Compound	System	Theory	Remark	Result
a-SiC:H with 42 at.% H (modeled as Si₄₀C₄₄H₆₀)	reaction Si-C + H2O → Si-OH + H-C of one molecule with one Si-C bond, at one 1.91 Å bond picked for a low product, with the attacked Si bonded to 1 H and 3 C, and the leaving C to 1 H and 3 Si at angles of 101°, 103° and 131° to the bond	transition-state theory on r²SCAN+rVV10	not checked against measurements; the glass is a bond-switching model; no tunnelling or back reaction	lg A at 25 °C (prefactor A in s⁻¹, incl. ZPVE contribution) 13.1; log10 of the rate constant in s⁻¹ from the pre-reaction complex at 400 °C 1.9; log10(r/s⁻¹) for the per-bond rate r at 400 °C and an equilibrium gas pressure of 1 bar -4.1; lg A at 400 °C (prefactor A in s⁻¹, incl. ZPVE contribution) 12.6; log10 of the rate constant in s⁻¹ from the pre-reaction complex at 900 °C 6.3; log10(r/s⁻¹) for the per-bond rate r at 900 °C and an equilibrium gas pressure of 1 bar 0.0
BPSG (Si₂₈B₆P₄O₇₅ model, Si:B:P = 14:3:2)	reaction P-O + H2 → P-H + H-O of one molecule with one P-O bond, at one 1.56 Å bond picked as typical, with the attacked P bonded to 4 O, and the leaving O to 1 P and 1 Si at an angle of 147° to the bond	transition-state theory on r²SCAN+rVV10	not checked against measurements; the glass is a bond-switching model; the highest of 2 saddles; the H passes by way of another atom; a higher saddle may lie on the way; no tunnelling or back reaction	lg A at 900 °C (prefactor A in s⁻¹, incl. ZPVE contribution) 8.7
amorphous phosphosilicate with a 1:8 phosphorus-to-silicon atom ratio (represented by Si₃₂P₄O₇₄)	reaction Si-O + H2 → Si-H + H-O of one molecule with one Si-O bond, at one 1.62 Å bond picked as typical, with the attacked Si bonded to 4 O, and the leaving O to 2 Si at an angle of 137° to the bond	transition-state theory on r²SCAN+rVV10	not checked against measurements; the glass is a bond-switching model; no tunnelling or back reaction	lg A at 25 °C (prefactor A in s⁻¹, incl. ZPVE contribution) 11.7; log10 of the rate constant in s⁻¹ from the pre-reaction complex at 400 °C -8.0; log10(r/s⁻¹) for the per-bond rate r at 400 °C and an equilibrium gas pressure of 1 bar -13.9; lg A at 400 °C (prefactor A in s⁻¹, incl. ZPVE contribution) 11.6; log10 of the rate constant in s⁻¹ from the pre-reaction complex at 900 °C 0.2; log10(r/s⁻¹) for the per-bond rate r at 900 °C and an equilibrium gas pressure of 1 bar -5.1
porous organosilicate glass (SiCOH) with a CH3:Si ratio of 2:3 (Si₂₇C₁₈O₄₅H₅₄ model)	reaction Si-CH3 + HCl → Si-Cl + CH4 of one molecule with one Si-CH3 bond, at one 1.84 Å bond picked as typical, with the attacked Si bonded to 3 O and 1 C, and the leaving C to 3 H and 1 Si at angles of 111°, 111° and 112° to the bond	transition-state theory on r²SCAN+rVV10	not checked against measurements; the glass is a bond-switching model; no tunnelling or back reaction	lg A at 25 °C (prefactor A in s⁻¹, incl. ZPVE contribution) 12.3; log10 of the rate constant in s⁻¹ from the pre-reaction complex at 400 °C -2.6; log10(r/s⁻¹) for the per-bond rate r at 400 °C and an equilibrium gas pressure of 1 bar -7.3; lg A at 400 °C (prefactor A in s⁻¹, incl. ZPVE contribution) 12.3; log10 of the rate constant in s⁻¹ from the pre-reaction complex at 900 °C 3.7; log10(r/s⁻¹) for the per-bond rate r at 900 °C and an equilibrium gas pressure of 1 bar -1.7
hydrogenated amorphous silicon carbonitride (SiCN:H) with 39% H (modelled as Si36N22C28H54)	reaction Si-H + HBr → Si-Br + H2 of one molecule with one Si-H bond, at one 1.5 Å bond picked for a low transition state, with the attacked Si bonded to 1 H, 2 N and 1 C, and the leaving H to 1 Si	transition-state theory on r²SCAN+rVV10	not checked against measurements; the glass is a bond-switching model; no tunnelling or back reaction	lg A at 25 °C (prefactor A in s⁻¹, incl. ZPVE contribution) 12.7; log10 of the rate constant in s⁻¹ from the pre-reaction complex at 400 °C 5.2; log10(r/s⁻¹) for the per-bond rate r at 400 °C and an equilibrium gas pressure of 1 bar 2.0; lg A at 400 °C (prefactor A in s⁻¹, incl. ZPVE contribution) 12.9; log10 of the rate constant in s⁻¹ from the pre-reaction complex at 900 °C 8.6; log10(r/s⁻¹) for the per-bond rate r at 900 °C and an equilibrium gas pressure of 1 bar 4.0
amorphous SiOCN with 11% H (modelled as Si40O40N18C10H14)	reaction Si-C + HF → Si-F + H-C of one molecule with one Si-C bond, at one 1.98 Å bond picked for a low product, with the attacked Si bonded to 3 O and 1 C, and the leaving C to 2 H and 2 Si at angles of 101°, 102° and 140° to the bond	transition-state theory on r²SCAN+rVV10	not checked against measurements; the glass is a bond-switching model; no tunnelling or back reaction	lg A at 900 °C (prefactor A in s⁻¹, incl. ZPVE contribution) 12.3